{"formula": "L21 Fe2TaGa", "xc": "r2SCAN", "formation energy [eV/atom]": -0.15}
{"formula": "MnV2F6", "sg": "No. 136", "xc": "r2SCAN+U", "largest atomic moment [μB]": 4.26, "magnetisation [T]": 0.10, "lead of parallel spins over the best other order [meV per magnetic atom]": -7}
{"formula": "BaNbF7", "sg": "No. 11", "xc": "r2SCAN+rVV10", "volume [Å³/atom]": 14.1}
{"formula": "Ru2TiSn", "sg": "No. 194", "xc": "r2SCAN+rVV10", "magnetic moment [μB/atom]": 0.00}